| crystal | symmetry | system | functional | remark | result | measured |
|---|---|---|---|---|---|---|
| CsSbTe2 | R3m | - | vdW-DF2 | - | elastic constant C33 42.97 GPa; elastic constant C44 14.58 GPa; Poisson's ratio (Hill average) 0.284; longitudinal speed of sound in a polycrystal 2.859 km/s; transverse speed of sound in a polycrystal 1.570 km/s; elastic Debye temperature 146.7 K | - |
| Hf3TiCu6 | Amm2 | - | DFT-LDA | - | calculated band gap 0.00 eV | - |
| Zr7PtSi8 | Cm | - | PET-OMAD-S (machine-learned potential) | - | lowest optical phonon at the zone centre (negative if imaginary) -72.63 cm⁻¹ | - |
| Rb2SnClBr5 | I4mm | - | r²SCAN | - | median energy of the optical transitions 8.472 eV | - |
| CdPtF6 | P-31c | - | r²SCAN | - | mean electron effective mass 1.62 electron masses | - |
| Pb2SnS3 | Pmmn | ε_biax = +1% in the (001) plane | HSE | doubtful: two programs disagree under PBEsol | longest distance from Pb to its first shell of neighbours 3.356 Å | - |
| InAlSe2 | I-42d | external pressure of 2 GPa | WC | - | hole mass (harmonic mean over directions) 0.408 m_e | - |
| UPdZn | P-62m | - | GGA-PBEsol | not the ground state | volume 17.9 Å³ per atom | - |
| SrP3 | C2/m | - | r²SCAN | - | reflectance at 589 nm 33.18 %; refractive index at 589 nm 3.634; extinction coefficient at 589 nm 0.527; refractive index at 193 nm 2.065; extinction coefficient at 193 nm 2.299 | - |
| Hf4PtGa | I422 | - | PET-OMAD-S (machine-learned potential) | - | lowest optical phonon at the zone centre (negative if imaginary) 69.34 cm⁻¹ | - |
| Au4SrAs2 | R-3m | - | PET-MAD-S 1.6 (machine-learned potential) | - | elastic constant C44 7.13 GPa; Poisson's ratio (Hill average) 0.429; longitudinal speed of sound in a polycrystal 2.722 km/s; transverse speed of sound in a polycrystal 0.960 km/s; elastic Debye temperature 117.5 K | - |
| 4H-Ge | - | uniaxial strain ∥ [0001]: +3% | Tersoff (force field) | - | energy relative to the unstrained cell 9.453 meV/atom; uniaxial stress, positive in tension 4.402 GPa | - |
| W2ReS4Se2 | Cm | - | r2SCAN+D3(BJ) | - | density of states within about 0.2 eV of the Fermi level 0.493 states/eV per atom | - |
| YPtSiGe | Cm | - | MACE-MPA-0 (machine-learned potential) | - | shear modulus (Hill average) 32.05 GPa; Young's modulus (Hill average) 87.61 GPa; highest zone-centre vibration of the computed cell 399.7 cm⁻¹; energy relative to the C2/m order 7.071 meV/atom; Poisson's ratio (Hill average) 0.367; longitudinal speed of sound in a polycrystal 4.285 km/s | - |
| Y5HfN6 | C2/m | external pressure of 5 GPa | HSE12s | - | calculated band gap 0.00 eV | - |
| HfRhGa | Pnma | - | HSE | - | calculated band gap 0.00 eV | - |
| O | P4_2/mnm | external pressure of 8 GPa | r2SCAN+D3(BJ) | - | onset of strong absorption (10 per μm) 5.835 eV; reflectance at 589 nm 5.122 %; refractive index at 589 nm 1.585; extinction coefficient at 589 nm 0.000; refractive index at 193 nm 1.849; extinction coefficient at 193 nm 0.597 | O2 (solid) at ambient pressure: refractive index = 1.25 (4 K) |
| TlInAl2Po4 | P4/mcc | - | r2SCANh | doubtful: it includes the strain energy of another functional's geometry | energy relative to the I422 order -0.678 meV/atom | - |
| Rb3CrH6 | Fm-3m | - | HSE | - | net magnetic moment 0.30 μB per atom | - |
| HfZrRu2N4 | P3m1 | - | rev-vdW-DF2 | - | density of states within about 0.2 eV of the Fermi level 0.398 states/eV per atom | - |
| NaZn2AlSe4 | Ama2 | - | GGA-PBEsol | - | density 4.233 g/cm³; mean distance to the nearest neighbour 2.435 Å; lattice constant a 7.984 Å; lattice constant b 8.151 Å; lattice constant c 11.97 Å | - |
| hcp Ni | P63/mmc | - | GGA-PBEsol | - | density of states within about 0.2 eV of the Fermi level 2.007 states/eV per atom; mean Fermi velocity 1.949 10⁵ m/s; spin polarisation near the Fermi level -83.11 %; shear modulus (Hill average) 88.83 GPa; Young's modulus (Hill average) 235.7 GPa; largest spin moment on one atom 0.599 μB | Ni (Fm-3m): shear modulus = 79.3 GPa (polycrystal), Young's modulus = 207 GPa; Ni (fcc, Fm-3m): ordered moment = 0.6 μB (for Ni, 0 K, neutron diffraction) |
| OsAsP | P2/m | - | GGA-PBEsol | - | formation energy -0.38 eV per atom | - |
| C12H8AgN5O3 | C2 | external pressure of 3 GPa | TASK | - | calculated smallest direct gap 2.043 eV | - |